Crystal  Symmetry  System  Method  Remark  Workfunction [eV]
CuNi3  P4/mmm  (1 1 0) surface plane, film thickness 3.5 Å  r2SCAN meta-GGA  -  4.92
SrCa2Zn2  Cmmm  (100) surface, 6.6 Å film  HSE06 hybrid DFT  -  2.66
AlCrTiC  P-6m2  (11-20) surface plane, film thickness 7.3 Å  r2SCAN meta-GGA  doubtful  3.55
SnW2S4Se2  -  Cl replacing Se (next to 1 Sn and 2 W) in a sheet, Cl doping level: 25%  DFT-LDA  doubtful  5.34
SnIn2Ag2  P4/mbm  (1 0 1) surface plane, film thickness 9.1 Å  r2SCAN meta-GGA  -  4.06
Al3AuIr2Zr3  P-62m  (10-10) surface plane, film thickness 18.9 Å  r2SCAN+SOC  -  3.96
ZnBa  P63/mmc  (10-10) surface plane, film thickness 12.0 Å  DFT (PBEsol)  -  2.59
Sc2Co3Al  P63/mmc  (10-10) surface, 4.3 Å film  r2SCAN meta-GGA  doubtful  3.31
SnNiRhLaSb  P4/nmm  (1 0 0) surface plane, film thickness 8.8 Å  SG4  -  3.86
RhSr3N3  P63/m  (0001) surface plane, film thickness 13.1 Å  r2SCAN meta-GGA  -  2.85
RuRb2Cl5Br  I4mm  (1 0 0) surface plane, film thickness 10.6 Å  WC  -  5.58
Zn2Ag2Au3  C2/m  (0 0 1) surface plane, film thickness 6.3 Å  r2SCAN+D3(BJ)-ATM+SOC  -  4.80
Sc3S2  R-3c  (0001) surface plane, film thickness 5.8 Å  DFT (PBEsol)  -  4.23
Ti2Te  C2/m  (0 0 1) surface plane, film thickness 9.4 Å  vdW-DF-C09  -  3.61
AuMgBa2  -  (110) thin film, roughly 8 angstroms thick, using the ordered phase's crystallographic axes  rev-vdW-DF2  -  2.72
MoAs2  C2/m  (0 1 0) surface plane, film thickness 9.8 Å  rev-vdW-DF2  -  4.84